Simulation summary

zinc-blende gallium phosphide, nearest-neighbor V_P–N_P pair, charge state +3, Cs symmetry
functional: HSE06 at r²SCAN's lattice
minimum N-Ga bond distance at the defect in the 64-site cell with one k-point: 1.944 Å